Simulation summary

wurtzite AlN (space group P63mc), Al on N's site, charge 0, spin 1, about C3v symmetry, nucleus: N with 4 Al at 1.87 to 1.92 Å, 3.17 Å from the atom with the most spin, mean of 6 alike by HSE06 -> ¹⁴N HFC principal value Aii (lowest in magnitude) 7.24 MHz, ¹⁴N principal hyperfine coupling constant (middle by magnitude) 7.29 MHz, principal ¹⁴N hyperfine coupling constant of largest magnitude 11.9 MHz, core-polarization contribution to the ¹⁴N isotropic hyperfine coupling constant -1.35 MHz